Computed values

crystal, symmetry, case, theory, remark, result
SrHg₃Ti₄O₁₂ (strontium mercury titanium oxide), No. 204, -, "r2SCAN with the gap of HSE06, with independent particles", -, film extinction coefficient at 532 nm 0.00; film refractive index at 532 nm 2.71
intermetallic RhSn, No. 62, (101) facet, DFT (r2SCAN), -, surface energy γ 1.44 J/m^2
Ga₂GeSe, No. 122, (101) facet, r2SCAN+rVV10, may be polar, surface energy γ 0.91 J/m^2
Ca₂Ga₂O₅ (calcium gallium oxide), No. 46, -, DFT (r2SCAN), -, hydrostatic piezoelectric coefficient dh 0.1 pC/N; lowest principal piezoelectric d coefficient (E ∥ polar axis) -5.8 pC/N; maximum shear piezoelectric coefficient 10.2 pC/N; maximum thickness-shear electromechanical coupling coefficient k² 4.7 %
ThMo₂O₆ (thorium molybdenum oxide), No. 62, -, r2SCAN+U, -, E_f -2.71 eV/atom
GaIrSe3, Pnma, -, r2SCAN+rVV10, -, net spin moment 0.00 μB per atom
Ag₃TaS₄ (silver tantalum sulfide), No. 121, -, r2SCAN+rVV10, -, atomic volume 23.1 Å³/atom
TlTiTaO₅ (thallium titanium tantalum oxide), No. 62, -, HSE06+D3, -, theoretical bandgap energy 4.16 eV
TlCu₃Re₆Te₃Se₃S₅, No. 161, -, DFT (r2SCAN), -, atomic volume 21.5 Å³/atom
WCl₃ (tungsten chloride), No. 193, -, r2SCAN+U+rVV10, -, highest magnetic moment on any atom 1.83 μ_B; volume magnetization μ0M 0.00 T
Sn₂GeRuS₄, No. 1, -, DFT (r2SCAN), -, net spin moment 0.00 μB per atom
Ca₂AuO₃ (calcium gold oxide), No. 12, -, "an independent-particle absorption spectrum (r2SCAN, shifted to HSE06's gap)", -, theoretical absorption onset relative to the band gap 0.10 eV; birefringence at 589 nm 1.583; refractive index at a wavelength of 589 nm 3.01